Formula  Space group  Case  expt.  Functional  Remark  Result
orthorhombic Y-Sc-Ir compound YScIr(001) slab  Pnma  12.8 Å slab  -  vdW-DF-C09  -  density of states within about 0.2 eV of the Fermi level 0.959 states/eV per atom
tetragonal strontium indium nitride (SrInN)  P4/nmm  (100) facet, 3.8 Å slab  -  r2SCAN  -  ionization energy 2.80 eV
orthorhombic vanadium manganese germanide (V5Mn6Ge)  Cmmm  (010) facet, 6.0 Å slab  -  PBEsol+DMFT  -  largest lasting moment of a d shell in the paramagnet 2.435 μB; largest instantaneous moment of a d shell 3.015 μB
orthorhombic Au-Pd compound Au4Pd3  Immm  -  -  PET-MAD-S 1.6 (machine-learned potential)  -  elastic Debye temperature 197.6 K
orthorhombic La-Ru-Sn compound La5RuSn2(010) slab  Pbam  6.2 Å slab  -  r2SCAN  -  work function 2.80 eV
hexagonal Ti2CSb(10-10) slab  P6_3/mmc  8.3 Å slab  -  HSE06  -  work function 3.43 eV
tetragonal yttrium platinum sulfide (Y5PtS4)  I4/mmm  (100) facet, 3.9 Å slab  -  SevenNet-l3i5 (machine-learned potential)  -  surface energy 0.95 J/m2
Cu2CdGeTe4  I-42m  Bi substituting for Te, 1 in 16  -  r2SCAN  -  substitution energy 1.16 eV
Rh2ZnGe  Fm-3m  (110) surface, 4.2 Å film  -  HSE06  -  density of states within about 0.2 eV of the Fermi level 0.399 states/eV per atom
tetragonal lanthanum titanium iridium silicide (La2TiIr3Si4)  P-4m2  V_Si⁰ center (site 3 of 3), simulation box of 30 atoms  -  r2SCAN  -  mean outward shift of the defect site's first shell of neighbours -0.105 Å; largest shift of a host atom 0.505 Å
MgPt2Pd8  P-1  neutral Pd-on-Pt antisite, 33-atom cell  -  PBEsol  -  density of states within about 0.4 eV of the Fermi level 1.293 states/eV per atom
Zr2SOH2Br2  Pm  -  -  HSE06+D3  -  calculated band gap 3.30 eV
orthorhombic cobalt copper chromium sulfide (CoCuCrS4)  P222  -  -  rVV10  -  energy of mixing from Cu2CrS4 and Co2CrS4 in the P-42m structure 6.681 meV/atom; Poisson's ratio (Hill average) 0.299
triclinic Sc4STe5  P-1  As_Te center (site 1 of 3), sublattice concentration 1/15  -  r2SCAN  -  density of states within about 0.4 eV of the Fermi level 0.251 states/eV per atom
rhombohedral Y8GaP3Se4  R-3m  Te_Se center (site 2 of 2), sublattice concentration 1/8  -  PBEsol  -  density of states within about 0.4 eV of the Fermi level 0.314 states/eV per atom
KOsF6  R-3  (11-20) surface, 11.3 Å film  -  SevenNet-l3i5 (machine-learned potential)  -  surface energy 0.14 J/m2
hexagonal indium bismuthide(11-20) slab  P-6m2  15.4 Å slab  -  r2SCAN  -  work function 3.79 eV
rhombohedral Ca-Pd-Zn compound Ca2Pd3Zn  R-3m  -  -  r2SCAN  -  lattice constant a 5.602 Å; lattice constant c 12.35 Å
Ba4Ta2O9  P63/m  P substituting for O (4-fold site), 1 in 18  -  PBEsol+SOC  doubtful: differences from other cells or methods may come from unequal k-meshes, smearings or other settings  largest spin moment on one atom 0.320 μB
monoclinic Ga4Sb3As  Cm  -  -  r2SCAN  -  mean distance from As to its 4 nearest neighbours 2.523 Å; mean distance from Sb to its 4 nearest neighbours 2.636 Å
rhombohedral tin mercury selenide (SnHgSe2)  R3m  sheet, 1-layer-thick film  -  LDA  -  calculated band gap 0.35 eV
cubic manganese germanide (Mn3Ge)  Pm-3n  -  Mn3Ge (D0_22, I4/mmm): saturation moment per atom = 0.23 μB (298 K, composition Mn3.4Ge)  TM  -  net magnetic moment 1.00 μB/atom
orthorhombic Fe-Pd-Cu compound FePd5Cu6(001) slab  Immm  5.7 Å slab  -  GAM  -  density of states within about 0.2 eV of the Fermi level 0.635 states/eV per atom; spin polarisation near the Fermi level -47.44 %; largest spin moment on one atom 3.279 μB
ScRhCoIn  F-43m  (110) surface, 8.8 Å film  -  PBEsol  -  work function 4.24 eV